Calculated properties

ruthenium cobalt nickel silicide (RuCo₂NiSi₈) in P4/mmm, Cu on the Co site, on 1 of 4 sublattice sites | GGA-PBEsol | unit-cell edge length a 5.428 Å | unit cell dimension c 5.447 Å | avg. dopant–NN distance (8 neighbors) 2.407 Å | ΔV/V (per-atom volumes) 1.477 %
Ir4Mn3Al in Im-3m, Si substituting for Mn, 1 in 12 | GGA-PBEsol | unit-cell edge length a 5.989 Å | avg. dopant–NN distance (8 neighbors) 2.545 Å | ΔV/V (per-atom volumes) -0.185 %
Mo2Se3Te in P3m1, Bi substituting for Mo (next to 6 Se), 1 in 8 | PBE+D3(BJ) | unit-cell edge length a 3.446 Å | unit cell dimension c 12.71 Å | avg. dopant–NN distance (6 neighbors) 2.770 Å | ΔV/V (per-atom volumes) 4.894 %
Cd₃ZnSeTe₃ in R3m, P on the Te site (next to 1 Cd and 3 Zn), on 1 of 12 sublattice sites | r²SCAN | unit-cell edge length a 4.420 Å | unit cell dimension c 44.22 Å | avg. dopant–NN distance (4 neighbors) 2.404 Å | ΔV/V (per-atom volumes) -2.379 %